ordered SnS<sub>1.75</sub>Se<sub>0.25</sub> (space group R3m, rhombohedral) (+2.4% uniaxial strain along [11-20], other dimensions held) was studied in LDA, where its theoretical band gap equals 0.68 eV.